First-principles data

α-cristobalite SiO2(101) surface with 4.9 single silanol groups per nm², O atom (in C3H9OSi; bonded to C and Si; accepting an H bond from O) of the adsorbed product of the step O-SiMe3* + H2O2 → O-SiMe2(OMe)* + H2O (earlier: SiMe3(NMe2) binds at O-H and loses NMe2 as HNMe2), coverage 0.61 per nm² by HSE06 ΔSCF on r²SCAN+rVV10 geometries (remark: not checked against measurements; the product may have lower forms) -> chemical shift ΔEb of the O 1s photoelectron line, referred to O attached to H and a second O in gas-phase H2O2 -2.73 eV
AlH2F adsorbate on Ir(111) by optB88-vdW//rev-vdW-DF2 (remark: the same calculation in rev-vdW-DF2 missed its lab check on binding energies; a bond is so stretched that an adsorbate may be little more than its pieces) -> ΔG_ads (harmonic approximation, 200 °C, 10 Pa) -2.58 eV, ΔG_ads (harmonic approximation, 300 °C, 10 Pa) -2.33 eV, ΔG_ads (harmonic approximation, 400 °C, 10 Pa) -2.08 eV
bare (110) face of tungsten, reaction [C3H8N]* + Hf(NMe2)4 → NMe2* + [C3H8N]Hf(NMe2)3* (Hf(NMe2)4 = tetrakis(dimethylamido)hafnium) at a full inhibitor layer of trimethylamine (bound by NMe3 → C3H8N* + ½ H2; 3.4 per nm²), less one molecule per cell,, 1.48 nm² cell, gas at 10 Pa by transition-state theory on optB88-vdW//r²SCAN+rVV10 (remark: not checked against measurements; an unconfirmed saddle; the product can fall back, so it assumes a further step that takes 1 s; with estimated vibrations) -> log₁₀ of the net reaction rate per surface site (s⁻¹) at 150 °C, side reactions ignored -17.6, log₁₀ of the net reaction rate per surface site (s⁻¹) at 250 °C, side reactions ignored -18.0, log₁₀ of the net reaction rate per surface site (s⁻¹) at 350 °C, side reactions ignored -18.3
Al2O3-covered, arsenic-terminated In0.5Ga0.5As(001), As atom (bonded to 1 H at 1.50 Å, 1 As at 2.48 Å, 1 Ga at 2.57 Å and 1 In at 2.66 Å; 1.4 Å into the In0.5Ga0.5As from the interface) in a stack by r²SCAN ΔSCF on HSE06 geometries (remark: atoms' shifts narrowly missed their lab check; one small model of the interface; the alloy is an ordered stand-in) -> As 3d core-level shift with respect to the mean binding energy in the In0.5Ga0.5As interior 1.02 eV
Si-Ge bond oxidation in an aqueous medium with H2O2 as the oxidizing agent (SiGe represented by a SiH(OH)2-GeH3 cluster), 3 further explicit waters, etchant at 1 mol/L, multistep oxidation by ωB97M-V/SMD//B3LYP-D4 (remark: this method missed its lab check) -> Gibbs free energy of the reactant complex relative to the separated reactants at 25 °C 23.1 kJ/mol, relative free energy ΔG of the adduct IM1 at 25 °C (separated reactants taken as zero) 78.3 kJ/mol, Gibbs free energy change from the separated reactants to the second intermediate, an adduct, at 25 °C 49.7 kJ/mol, Gibbs energy of the third transition state relative to the separated reactants (Ge-O forms, Si-Ge breaks, O-O breaks and H transfer, 25 °C) 95.0 kJ/mol, ΔG of the product complex vs. separated reactants (25 °C) -460.4 kJ/mol
amorphous Al2O3 surface with an OH density of 7.2 nm⁻², reaction O-H* + SiH3Me → O-SiH2Me* + H2 (SiH3Me = methylsilane), 1.11 nm² cell, gas at 10 Pa by transition-state theory on HSE06-D3(BJ)//r²SCAN+rVV10 (remark: r2SCAN+rVV10 missed its lab check on sticking probabilities; a higher saddle may lie on the way; one patch of a glass that a learned potential made; other bonds change too; the slab has a lower form) -> log10(k_rev/s⁻¹) at 250 °C 0.6, log10 of the reactive sticking probability at 250 °C -6.7
H/Si(100)-(2×1) at one H per dimer atom, reaction Si-H* + SiH3(NSi2H6) → Si-SiH3* + disilazane, 1.18 nm² cell, gas at 10 Pa by transition-state theory on ωB97M-V//r²SCAN+rVV10 (remark: r2SCAN+rVV10 missed its lab check on sticking probabilities) -> Arrhenius activation energy at 250 °C, relative to the adsorbed state 1.87 eV, log10 of the surface reaction rate constant relative to the adsorbed state, k in s⁻¹, T = 250 °C -6.1, log10(k_rev/s⁻¹) at 250 °C -2.0, log10 of the reactive sticking probability at 250 °C -18.5
Cd-doped InAs (F-43m, 5.6×10²⁰ cm⁻³, 3.12% of In sites substituted), periodic array of neutral dopants, at the undoped r2SCAN+rVV10 lattice, no spin-orbit coupling by LAK on r²SCAN geometries (remark: the same calculation in HSE06 missed its lab check) -> calculated ΔEg on doping (host-like band edges) -0.010 eV